When a fluorine interstitial (F_i) in ZB indium arsenide (charge state -1, free-carrier scattering neglected) is calculated with HSE06 (partly with r2SCAN force constants) + T-matrix and Boltzmann transport (remark: the same calculation in r2SCAN missed its lab check on dopants that give free carriers; the defect's scattering is probably a little low), the number density of defects degrading the 300 K lattice thermal conductivity by 10% is 1.3e+19 cm^-3 and the number density of defects degrading the 300 K lattice thermal conductivity by 50% is 2.9e+20 cm^-3. We ran HSE06-D3(BJ)//r2SCAN+rVV10 with a ωB97M-V cluster correction on the etch step (*O)2Si(OH)2 + H2O(g) → (*O)Si(OH)3 + *OH (H2O breaking the Si-O back bond, with a neighbouring group of the surface as the proton's relay; once the site has reacted with 1 H2O) on amorphous SiO2 with a surface OH density of 4.1 nm⁻² (surface Si with pre-reaction bonds to O of 1.62, 1.63, 1.63 and 1.64 Å, of which the 1.64 Å one breaks, lateral cell area 1.45 nm²) (remark: not checked against measurements; one patch of a glass that a learned potential made; one site of one small amorphous model; the surface is metastable, as it has a lower form) and found that its energy change on adsorption of the intact reactant (negative if bound) is -0.73 eV and its energy change on forming the product from the separated reactants is -0.20 eV. When a surface Al atom (bonded to 3 O, and to I of the adsorbate; 0.4 Å above the adsorbate-free surface's top heavy atom; one of 3 alike) beside intact adsorbed HfI4 on clean (0001) face of Al2O3 in the alpha phase (θ = 0.73 nm⁻²) is calculated with r2SCAN on r2SCAN+rVV10 geometries (remark: at best metastable, as a reacted form is lower), the ground-state q_Bader(Al) is 2.43 e, the Bader charge on Al in the core-hole state, including the charge of the hole is 2.63 e and the spread of the Al 2p3/2 initial-state shifts across like atoms (highest minus lowest) is 0.13 eV. We ran r²SCAN on an In atom (bonded to 6 O; 2.46 Å from the defect) at interstitial H (charge -1; as a hydroxyl; nearest metals In at 2.4 Å, In at 2.5 Å, In at 2.6 Å, In at 2.9 Å and In at 3.1 Å) in amorphous In-Ga-Zn oxide (In:Ga:Zn = 10:1:1) (remark: such values missed their lab check, which had only other elements; a learned potential made the glass; it may ionize in a larger cell; metals trap two of the electrons, and in HSE06 such forms are almost never as stable as charge +1; the sign means little, as η is near 1) and found that its C_Q (e²qQ/h) of ¹¹⁵In is 155 MHz and its ηQ is 0.97. We ran r2SCAN+rVV10 on the reaction N-H* + MoCl5 → N-MoCl4* + HCl (first ligand exchange) on β-Si3N4(0001) with 6.0 NH2 and 6.0 NH per nm² (1.50 nm² cell) (remark: other bonds change too) and found that its Mo-N bond length of the newly formed bond in the product is 1.72 Å. When a free-standing (100) film of 6 cation layers cut from antipolar orthorhombic (Pbca) Hf0.5Zr0.5O2 (indexed on a 10.0 × 5.2 × 5.1 Å cell, Hf and Zr in alternate planes, with 2 H2O taken up on each face per 27 Å² cell) is calculated with one-shot HSE06 on r2SCAN+rVV10 orbitals and geometries (remark: not checked against measurements; sensitive to the arrangement of H; the k-mesh can miss a band edge), the E_vac − E_CBM(bulk) averaged over both faces is 2.39 eV. We ran r²SCAN on W-for-Cu substitution at the Σ5 (310)[001] STGB of θ-CuAl2 (1 solute atom per 0.91 nm²) (remark: not checked against measurements) and found that its ΔW_sep per solute atom (Rice-Wang), solute at the most stable site of either fracture surface, negative for embrittlement is 0.15 eV, its Δ(2γ_int), solute at its most stable site on either fracture surface is 0.03 J/m² and its fracture-surface segregation energy, lowest over the sites of both surfaces, relative to substitutional solute in bulk CuAl2 (negative = attractive) is -0.14 eV. When vanadium on a lattice site in diamond cubic silicon (lowest formation energy configuration for each q) is calculated with r²SCAN (remark: the spin is unsure), the Ω_rel at q = 0 is 5.3 Å3, the min. slope of formation energy vs. (001) biaxial tensile strain across orientational variants of the defect, charge 0 is -56 meV/%, the (dE_f/dε_∥)_max over orientations, (001) biaxial strain, tension positive, q = 0 is -10 meV/%, the lowest slope of formation energy vs. tensile strain among defect orientations, uniaxial stress along [110], charge 0 is -26 meV/% and the dE_f/dε for uniaxial stress ∥ [110] (ε > 0 in tension, q = 0, max. over orientations) is -5 meV/%.